Computed values

the reaction Ru(dmpd)2(g) + 1/2 CH3OH(g) → Ru(s) + 2 Hdmpd(g) + 1/2 CO(g) (Hdmpd: 2,4-dimethyl-1,3-pentadiene, dmpd: 2,4-dimethylpentadienyl) was studied in optB88-vdW//rev-vdW-DF2 (remark: this method missed its lab check, putting depositions too far uphill), where its reaction energy from total electronic energies equals -0.51 eV, its reaction free energy ΔG(T = 200 °C, pi = 1 bar for each gas) equals -1.73 eV, its reaction free energy ΔG(T = 300 °C, pi = 1 bar for each gas) equals -1.97 eV and its reaction free energy ΔG(T = 400 °C, pi = 1 bar for each gas) equals -2.22 eV.
the reaction Ni(Me-amd)2(g) + 2 Al(CH3)3(g) → Ni(s) + 2 Al(Me-amd)(CH3)2(g) + C2H6(g) (Me-amd: N,N'-dimethylacetamidinate) was studied in rev-vdW-DF2 (remark: this method missed its lab check, putting depositions too far uphill), where its reaction energy from total electronic energies equals -4.56 eV, its reaction free energy ΔG(T = 200 °C, pi = 1 bar for each gas) equals -4.15 eV, its reaction free energy ΔG(T = 300 °C, pi = 1 bar for each gas) equals -4.09 eV and its reaction free energy ΔG(T = 400 °C, pi = 1 bar for each gas) equals -4.03 eV.
Within optB88-vdW//rev-vdW-DF2, the reaction W((CH3)3CN)2(N(CH3)2)2(g) + 6 (CH3)3CNH2(g) → W(s) + 12 CH3CH2CH3(g) + 5 N2(g) (remark: this method missed its lab check, putting depositions too far uphill) is found to have a reaction energy from total electronic energies of -1.51 eV, a reaction free energy ΔG(T = 200 °C, pi = 1 bar for each gas) of -9.70 eV, a reaction free energy ΔG(T = 300 °C, pi = 1 bar for each gas) of -11.23 eV and a reaction free energy ΔG(T = 400 °C, pi = 1 bar for each gas) of -12.74 eV.
the reaction Cu(dmap)2(g) + 2 Al(CH3)3(g) → Cu(s) + 2 Al(dmap)(CH3)2(g) + 2 CH3(g) (dmap: 1-dimethylamino-2-propoxide) was studied in r²SCAN+rVV10//rev-vdW-DF2 (remark: this method missed its lab check, putting depositions too far uphill), where its reaction energy from total electronic energies equals -1.63 eV, its reaction free energy ΔG(T = 200 °C, pi = 1 bar for each gas) equals -2.16 eV, its reaction free energy ΔG(T = 300 °C, pi = 1 bar for each gas) equals -2.25 eV and its reaction free energy ΔG(T = 400 °C, pi = 1 bar for each gas) equals -2.34 eV.
the reaction Ni(CH2CHCH2)Cp(g) + SiCl4(g) + 3 H2(g) → NiSi(s) + CpH(g) + CH3CHCH2(g) + 4 HCl(g) was studied in r²SCAN+rVV10//rev-vdW-DF2 (remark: this method missed its lab check, putting depositions too far uphill), where its reaction energy from total electronic energies equals 1.20 eV, its reaction free energy ΔG(T = 200 °C, pi = 1 bar for each gas) equals 0.37 eV, its reaction free energy ΔG(T = 300 °C, pi = 1 bar for each gas) equals 0.17 eV and its reaction free energy ΔG(T = 400 °C, pi = 1 bar for each gas) equals -0.03 eV.
the reaction 5 MoOCl4(g) + 13/3 Si3H8(g) → Mo5Si3(s) + 5 SiCl4(g) + 5 SiO(g) + 52/3 H2(g) was studied in RPBE//rev-vdW-DF2 (remark: this method missed its lab check, putting depositions too far uphill), where its reaction energy from total electronic energies equals -7.52 eV, its reaction free energy ΔG(T = 200 °C, pi = 1 bar for each gas) equals -17.49 eV, its reaction free energy ΔG(T = 300 °C, pi = 1 bar for each gas) equals -19.37 eV and its reaction free energy ΔG(T = 400 °C, pi = 1 bar for each gas) equals -21.25 eV.
the reaction ScCp2Cl(g) + 5/2 Si2Cl6(g) → ScSi(s) + 4 SiCl4(g) + 5 C2H2(g) was studied in r²SCAN+rVV10//rev-vdW-DF2 (remark: this method missed its lab check, putting depositions too far uphill), where its reaction energy from total electronic energies equals 12.74 eV, its reaction free energy ΔG(T = 200 °C, pi = 1 bar for each gas) equals 8.22 eV, its reaction free energy ΔG(T = 300 °C, pi = 1 bar for each gas) equals 7.39 eV and its reaction free energy ΔG(T = 400 °C, pi = 1 bar for each gas) equals 6.56 eV.
the reaction 2 MoCl5(g) + 10/3 (CH3)3CNH2(g) → Mo2N(s) + 10/3 CH3C(CH2)CH3(g) + 7/6 N2(g) + 10 HCl(g) was studied in optB88-vdW//rev-vdW-DF2 (remark: this method missed its lab check, putting depositions too far uphill), where its reaction energy from total electronic energies equals 5.72 eV, its reaction free energy ΔG(T = 200 °C, pi = 1 bar for each gas) equals -1.69 eV, its reaction free energy ΔG(T = 300 °C, pi = 1 bar for each gas) equals -2.96 eV and its reaction free energy ΔG(T = 400 °C, pi = 1 bar for each gas) equals -4.23 eV.
the reaction Co(iPr-dad)2(g) + 2/3 Si3H8(g) → CoSi2(s) + 4 CH3CCH(g) + 4 HCN(g) + 26/3 H2(g) (iPr-dad: 1,4-diisopropyl-1,4-diazabutadiene) was studied in rev-vdW-DF2 (remark: this method missed its lab check, putting depositions too far uphill), where its reaction energy from total electronic energies equals 14.26 eV, its reaction free energy ΔG(T = 200 °C, pi = 1 bar for each gas) equals 1.77 eV, its reaction free energy ΔG(T = 300 °C, pi = 1 bar for each gas) equals -0.39 eV and its reaction free energy ΔG(T = 400 °C, pi = 1 bar for each gas) equals -2.57 eV.
Within r²SCAN+rVV10//rev-vdW-DF2, the reaction Rh(Me-amd)(CO)2(g) + O2(g) → Rh(s) + CH3NC(CH3)NCH2(g) + 2 CO2(g) + 1/2 H2(g) (Me-amd: N,N'-dimethylacetamidinate) (remark: this method missed its lab check, putting depositions too far uphill) is found to have a reaction energy from total electronic energies of -3.78 eV, a reaction free energy ΔG(T = 200 °C, pi = 1 bar for each gas) of -4.67 eV, a reaction free energy ΔG(T = 300 °C, pi = 1 bar for each gas) of -4.83 eV and a reaction free energy ΔG(T = 400 °C, pi = 1 bar for each gas) of -5.00 eV.
the reaction Co(acac)2(g) + 16 N2O(g) → Co(s) + 10 CO2(g) + 7 H2(g) + 16 N2(g) (acac: acetylacetonate) was studied in r²SCAN+rVV10//rev-vdW-DF2 (remark: this method missed its lab check, putting depositions too far uphill), where its reaction energy from total electronic energies equals -35.49 eV, its reaction free energy ΔG(T = 200 °C, pi = 1 bar for each gas) equals -48.04 eV, its reaction free energy ΔG(T = 300 °C, pi = 1 bar for each gas) equals -50.22 eV and its reaction free energy ΔG(T = 400 °C, pi = 1 bar for each gas) equals -52.45 eV.
Within r²SCAN+rVV10//rev-vdW-DF2, the reaction 2 Co(acac)3(g) + 11 SiCl4(g) → Co2Si(s) + 10 SiCl2(g) + 9 C2H2(g) + 12 CO(g) + 24 HCl(g) (acac: acetylacetonate) (remark: this method missed its lab check, putting depositions too far uphill) is found to have a reaction energy from total electronic energies of 81.84 eV, a reaction free energy ΔG(T = 200 °C, pi = 1 bar for each gas) of 45.11 eV, a reaction free energy ΔG(T = 300 °C, pi = 1 bar for each gas) of 38.44 eV and a reaction free energy ΔG(T = 400 °C, pi = 1 bar for each gas) of 31.78 eV.
Within RPBE//rev-vdW-DF2, the reaction Ti(N(CH3)2)4(g) + Si2H6(g) → TiSi2(s) + 2 HN(CH3)2(g) + 2 CH3NCH2(g) + 3 H2(g) (remark: this method missed its lab check, putting depositions too far uphill) is found to have a reaction energy from total electronic energies of 1.61 eV, a reaction free energy ΔG(T = 200 °C, pi = 1 bar for each gas) of -1.65 eV, a reaction free energy ΔG(T = 300 °C, pi = 1 bar for each gas) of -2.28 eV and a reaction free energy ΔG(T = 400 °C, pi = 1 bar for each gas) of -2.90 eV.
Within RPBE//rev-vdW-DF2, the reaction 2 Ni(CH2CHCH2)Cp(g) + 6 Al(CH3)2Cl(g) → Ni2Al3(s) + 3 Al(CH3)Cl2(g) + 7 C2H2(g) + 11 CH3(g) (remark: this method missed its lab check, putting depositions too far uphill) is found to have a reaction energy from total electronic energies of 27.83 eV, a reaction free energy ΔG(T = 200 °C, pi = 1 bar for each gas) of 17.20 eV, a reaction free energy ΔG(T = 300 °C, pi = 1 bar for each gas) of 15.31 eV and a reaction free energy ΔG(T = 400 °C, pi = 1 bar for each gas) of 13.42 eV.
Within r²SCAN+rVV10//rev-vdW-DF2, the reaction 5 Ti(CH3CH(CH3)O)4(g) + 3 SiH3CH3(g) → Ti5Si3(s) + 20 CH3C(CH3)O(g) + 3/2 C2H4(g) + 16 H2(g) (remark: this method missed its lab check, putting depositions too far uphill) is found to have a reaction energy from total electronic energies of 35.21 eV, a reaction free energy ΔG(T = 200 °C, pi = 1 bar for each gas) of 10.24 eV, a reaction free energy ΔG(T = 300 °C, pi = 1 bar for each gas) of 5.86 eV and a reaction free energy ΔG(T = 400 °C, pi = 1 bar for each gas) of 1.48 eV.
the reaction 2 Ta(CH3)3Cl2(g) + 13/4 [AlH(CH3)2]2(g) → Ta2Al(s) + 3/2 Al(CH3)3(g) + 4 Al(CH3)2Cl(g) + 13/2 CH4(g) was studied in optB88-vdW//rev-vdW-DF2 (remark: this method missed its lab check, putting depositions too far uphill), where its reaction energy from total electronic energies equals -4.84 eV, its reaction free energy ΔG(T = 200 °C, pi = 1 bar for each gas) equals -8.68 eV, its reaction free energy ΔG(T = 300 °C, pi = 1 bar for each gas) equals -9.53 eV and its reaction free energy ΔG(T = 400 °C, pi = 1 bar for each gas) equals -10.36 eV.